Computed values

* Nb₂CuCS₂ in P3m1, trigonal, (112̄0) in-plane biaxial strain of -1.5%, no out-of-plane cell relaxation: DFT (LDA) electronic DOS in a window of about ±0.2 eV centered on the Fermi energy 0.271 states/eV per atom
* Cu in Fm-3m, +3.6% shear strain between [001] and [110]: rSCAN electronic DOS in a window of about ±0.2 eV centered on the Fermi energy 0.283 states/eV per atom, Fermi-surface average of v_F 11.54 10⁵ m/s, strain energy 4.026 meV per atom, shear stress σ_s 3.212 GPa
* PtNiSi in P3m1, +1.2% uniaxial strain along [1-100]: hybrid DFT (HSE06) electronic DOS in a window of about ±0.2 eV centered on the Fermi energy 0.294 states/eV per atom, strain energy 1.084 meV per atom, uniaxial stress (+ tensile, − compressive) 1.940 GPa
* MnFe₂Al₃ in P4/mmm, tetragonal, 12 GPa: rev-vdW-DF2 electronic DOS in a window of about ±0.2 eV centered on the Fermi energy 0.956 states/eV per atom, spin polarisation in the vicinity of the Fermi level -61.75 %, maximum site-projected spin moment 1.979 Bohr magnetons
* TaGaAl2 in I4/mmm: DFT (LDA) electronic DOS in a window of about ±0.2 eV centered on the Fermi energy 0.137 states/eV per atom
* Mn3Rh in Pm-3m: PBEsol+SOC electronic DOS in a window of about ±0.2 eV centered on the Fermi energy 1.475 states/eV per atom
* RuCoAl in Cmcm, orthorhombic: rMGGAC electronic DOS in a window of about ±0.2 eV centered on the Fermi energy 0.608 states/eV per atom, spin polarisation in the vicinity of the Fermi level -45.79 %, maximum site-projected spin moment 2.174 Bohr magnetons
* Ba₂ZnSbO₆ in Fm3̄m, cubic: DFT (r2SCAN) electronic DOS in a window of about ±0.2 eV centered on the Fermi energy 0.970 states/eV per atom
* GdIr₂Ga₂ in I4/mmm, tetragonal, +2% strain along [001], no Poisson relaxation: DFT-PBEsol electronic DOS in a window of about ±0.2 eV centered on the Fermi energy 0.562 states/eV per atom, spin polarisation in the vicinity of the Fermi level -11.48 %, maximum site-projected spin moment 7.020 Bohr magnetons, strain energy 4.743 meV per atom, uniaxial stress (+ tensile, − compressive) 4.098 GPa
* WIr₃ in Pm3̄m, cubic: DFT-PBEsol electronic DOS in a window of about ±0.2 eV centered on the Fermi energy 0.691 states/eV per atom, Fermi-surface average of v_F 4.674 10⁵ m/s
* Ru₂NiAl₃ in P3̄m1, trigonal, under biaxial strain of +4.5% in the (0001) plane: DFT-PBEsol electronic DOS in a window of about ±0.2 eV centered on the Fermi energy 0.253 states/eV per atom, strain energy 62.64 meV per atom, avg. in-plane stress (+ = tension) 16.37 GPa
* Sn₃SiGe₄ in Cm, monoclinic, uniaxial strain ∥ [001]: -1.5%: DFT-PBEsol electronic DOS in a window of about ±0.2 eV centered on the Fermi energy 0.120 states/eV per atom, strain energy 1.436 meV per atom, uniaxial stress (+ tensile, − compressive) -1.106 GPa
* SrSiSn₃ in Fmm2, orthorhombic, cell parameters taken from SrAlSn₃: rev-vdW-DF2 (remark: doubtful: this method may have relaxed the cell to another structure than the given one) electronic DOS in a window of about ±0.2 eV centered on the Fermi energy 0.414 states/eV per atom
* SrPdCd in P6̄m2, hexagonal: r2SCAN+SOC electronic DOS in a window of about ±0.2 eV centered on the Fermi energy 0.436 states/eV per atom
* Zr₂Ti₂PbGa in I4mm, tetragonal: WC electronic DOS in a window of about ±0.2 eV centered on the Fermi energy 1.054 states/eV per atom, spin polarisation in the vicinity of the Fermi level -2.60 %, maximum site-projected spin moment 0.430 Bohr magnetons
* Pt₃CuAl₂ in P3m1, trigonal, under biaxial strain of +3.6% in the (0001) plane: LDA (VWN) electronic DOS in a window of about ±0.2 eV centered on the Fermi energy 0.512 states/eV per atom